Calculated properties

According to r2SCAN meta-GGA, Al6Ga6Au5Si (#8) has a net moment of 0.00 μB per atom.
According to r2SCAN meta-GGA, W5B2S (I4/mcm) has a net moment of 0.00 μB per atom.
According to r2SCAN+rVV10, Cu2PaAs2 (#12) has a net moment of 0.19 μB per atom.
According to r2SCAN meta-GGA, KHf4Nb8C8Se8 (P3m1) has a net moment of 0.00 μB per atom.
According to r2SCAN+rVV10, GdZn8In14AlSn8Sb32 (P-4) (remark: the magnetic order is undecided) has a net moment of 0.11 μB per atom.
At the r2SCAN meta-GGA level, YFe5As (P4/nmm) (remark: the magnetic order is undecided) shows a net moment of 1.92 μB per atom.
At the r2SCAN meta-GGA level, tricalcium uranate (#14) shows a net moment of 0.00 μB per atom.
At the r2SCAN+rVV10 level, Hg3ZnSe4 (I-42m) shows a net moment of 0.00 μB per atom.
At the r2SCAN+rVV10 level, AcTlS2 (#166) shows a net moment of 0.00 μB per atom.
According to HSE06 hybrid DFT, Sn10RhGe4SbO32 (#8) has a net moment of 0.00 μB per atom.
At the HSE06 hybrid DFT level, Pd2Ca11Ge17O48 (#1) shows a net moment of 0.00 μB per atom.
According to r2SCAN meta-GGA, WSi2 (C2/c) has a net moment of 0.00 μB per atom.
According to HSE06 hybrid DFT, Al2BeSiP4 (#7) has a net moment of 0.00 μB per atom.
At the r2SCAN meta-GGA level, SnAl2Mn3 (#123) (remark: the magnetic order is undecided) shows a net moment of 0.00 μB per atom.
At the r2SCAN+rVV10 level, Mg2Sc3Sr (#187) shows a net moment of 0.00 μB per atom.
At the r2SCAN meta-GGA level, GeSb4S8 (#216) shows a net moment of 0.00 μB per atom.
According to r2SCAN+rVV10, Sc2SbTe (#194) has a net moment of 0.00 μB per atom.
At the r2SCAN meta-GGA level, PtScP (#216) shows a net moment of 0.00 μB per atom.
According to r2SCAN meta-GGA, InIrSm (#62) (remark: 4f moments left out) has a net moment of 0.00 μB per atom.
According to r2SCAN meta-GGA, WClF3 (#71) has a net moment of 0.00 μB per atom.
According to r2SCAN0, Y2SrF8 (#12) has a net moment of 0.00 μB per atom.
According to r2SCAN meta-GGA, CaFe2Ni3 (P6/mmm) has a net moment of 1.25 μB per atom.
According to r2SCAN+rVV10, SnZnLi2Se4 (#82) has a net moment of 0.00 μB per atom.
According to r2SCAN meta-GGA, Ba2Ge (Pnma) has a net moment of 0.00 μB per atom.
According to r2SCAN meta-GGA, Pr2ZrS5 (Pnma) (remark: 4f moments left out) has a net moment of 0.00 μB per atom.
At the r2SCAN meta-GGA level, RuInSr2O6 (#148) shows a net moment of 0.00 μB per atom.
At the r2SCAN+rVV10 level, SrBa2K6Te6 (#148) shows a net moment of 0.00 μB per atom.
At the r2SCAN meta-GGA level, Hf6Sc2N9 (#162) shows a net moment of 0.00 μB per atom.
According to r2SCAN+rVV10, TaSn2F9 (#164) has a net moment of 0.00 μB per atom.
According to r2SCAN+rVV10, PdS2 (P21/c) has a net moment of 0.00 μB per atom.
According to r2SCAN meta-GGA, UN (R-3m) has a net moment of 0.00 μB per atom.
At the DFT (PBEsol) level, SnIn2HgP4 (#82) shows a net moment of 0.00 μB per atom.